formula  symmetry  system  theory  remark  result
NiRuY2  P4/mmm  -  AM05  -  density of states within about 0.4 eV of the Fermi level 0.495 states/eV per atom
InBi2SbTe6  -  (010) film, thickness: approx. 10 Å, indexing: ordered cell, substitution: V for outermost Sb  MGGAC  -  largest spin moment on one atom 2.585 μB
Ni2TiSi3  I4/mmm  -  DFT-PBEsol  -  bulk modulus 170 GPa
Bi2ZnZr3Hf3  P31m  -  DFT-r2SCAN  -  density of states within about 0.4 eV of the Fermi level 0.560 states/eV per atom
Al6Cu3Sr2  -  (10-10) film, thickness: approx. 13 Å, indexing: ordered cell, substitution: Au for outermost Cu  DFT-HSE06  -  density of states within about 0.2 eV of the Fermi level 0.304 states/eV per atom
WTa2  -  (001) film, ~10 Å thick  DFT (LDA)  -  work function 4.2 eV
HgZn2S3  Fdd2  -  DFT-PBEsol  -  hole mass (harmonic mean over directions) 0.278 m_e; shear modulus (Hill average) 27.18 GPa; Young's modulus (Hill average) 72.42 GPa; Poisson's ratio (Hill average) 0.332; longitudinal speed of sound in a polycrystal 4.392 km/s
ScGeTe3  P21/m  -  r²SCAN+rVV10  -  volume 30 Å³ per atom
FeSr2As2O6  C2/m  neutral v_Sr, 33-atom supercell, referenced to the pure elements  DFT-PBEsol  -  formation energy 3.1 eV
Cu9Ag2Ca  C2/m  neutral O_i, 36-atom simulation cell  AM05  -  density of states within about 0.4 eV of the Fermi level 0.303 states/eV per atom
21R-SiC  R3m  Se_Si (site 1 of 7), 14.3% Se-doped  DFT-HSE06  -  calculated gap between filled and empty levels 0.000 eV
Ga4N3As  Pm  Sb_As, sublattice concentration 1/4  DFT-PBEsol  -  substitution energy 1.9 eV
CoFe7  Fmmm  (110) facet, 5.9 Å thick film  DFT-PBEsol  doubtful  surface energy 3.1 J/m²
Cr  Pm-3n  Mg_Cr (14-fold site), sublattice concentration 1/32  DFT-r2SCAN  -  density of states within about 0.4 eV of the Fermi level 0.747 states/eV per atom
TaMo  P4mm  -  DFT-HSE06  -  density of states within about 0.2 eV of the Fermi level 0.552 states/eV per atom
Bi2Ti  Fddd  (100) facet, 8.6 Å thick film  DFT-r2SCAN  -  density of states within about 0.2 eV of the Fermi level 0.735 states/eV per atom